First-principles data

We ran GGA-PBEsol on CdZn2S2Te (Imm2) and found that its bulk modulus is 62 GPa.